Computed values

Crystal, Space group, System, Method, Result
Cs3Ag2AuCl6, "C2/m, monoclinic", -, HSE06 hybrid DFT, lowest optical phonon at the zone centre (negative if imaginary) 16.87 cm⁻¹
Mg2SnGeAs2P2, "C2, monoclinic", -, r2SCAN meta-GGA, formation energy -0.39 eV per atom
ZrW2S5Se, "Cm, monoclinic", (001) in-plane biaxial strain of +2.25%, optPBE-vdW, calculated band gap 0.00 eV
NaAuBaTeSe, "P2, monoclinic", "under uniaxial strain of -2.4% in the [010] direction, other dimensions fixed", r2SCAN meta-GGA, "energy relative to the unstrained cell 2.382 meV/atom; uniaxial stress, positive in tension -0.975 GPa"